SiO₂ on the polar planes of GaN, Ga atom (bonded to 3 N at 2.01 to 2.04 Å and 1 Si at 2.48 Å; 1.8 Å from the defect's centre; 0.5 Å into the GaN from the interface at the Ga face (0001) of GaN) at an O vacancy (charge 0; 0.7 Å into the amorphous SiO2 from the interface at the Ga face (0001) of GaN) in a stack; HSE06 (remark: one small model of the interface); Ga IAO charge (ground state) 0.48 e